PBEsol gives HfZr2TaO8 in P-4m2 (-3% biaxial strain in the (100) plane) a strain energy per atom of 21.83 meV atom⁻¹ and an avg. in-plane stress (+ = tension) of -10.81 GPa.
PBEsol predicts that ZnCdLi2F6 in R3 (+2.4% uniaxial strain along [11-20]) has a strain energy per atom of 1.268 meV atom⁻¹ and a uniaxial stress (+ tensile, − compressive) of 1.862 GPa.
PBE gives AlGa3N4 in P3m1 (-1% uniaxial strain along [0001]) a strain energy per atom of 1.229 meV atom⁻¹ and a uniaxial stress (+ tensile, − compressive) of -3.312 GPa.
r2SCAN predicts that Ba2HfRuO6 in P4/mmm (-1.6% biaxial strain in the (001) plane) (remark: not the ground state; doubtful) has a strain energy per atom of 7.080 meV atom⁻¹.
PET-MAD-S 1.6 (machine-learned potential) gives wurtzite AlN in P63mc (-2.4% biaxial strain in the (10-10) plane) a strain energy per atom of 15.48 meV atom⁻¹ and an avg. in-plane stress (+ = tension) of -10.20 GPa.
PBEsol predicts that GeTiO4 in P-3m1 (+0.75% uniaxial strain along [11-20]) has a strain energy per atom of 0.245 meV atom⁻¹ and a uniaxial stress (+ tensile, − compressive) of 0.490 GPa.
PET-OMat-S (machine-learned potential) gives Ni2CoRuSi8 in Cmmm (+0.75% biaxial strain in the (001) plane) a strain energy per atom of 0.965 meV atom⁻¹ and an avg. in-plane stress (+ = tension) of 1.441 GPa.
PET-OMat-S (machine-learned potential) predicts that SnFeBa2O6 in P4/mmm (-2.25% uniaxial strain along [001], other dimensions held) has a strain energy per atom of 5.071 meV atom⁻¹ and a uniaxial stress (+ tensile, − compressive) of -5.327 GPa.